* hydroxyl-terminated monoclinic HfO2 (-111) (terminal OH: 2.3 nm⁻², bridging OH: 2.3 nm⁻², H2O: 2.3 nm⁻²), surface Hf atom (bonded to 6 O, and to O of the adsorbate; 2.0 Å below the adsorbate-free surface's top heavy atom) beside intact adsorbed MoO2Cl2, θ = 0.76 nm⁻²: r²SCAN ΔSCF on r²SCAN+rVV10 geometries (remark: its lab check passed, but had no case like this; its calibration, in a metal, may not carry over; a bond of the surface opens; less sure for a transition metal in a compound) Hf 4f7/2 binding energy (referenced to the vacuum level of the adsorbate-free surface, calibrated to one measured line) 21.07 eV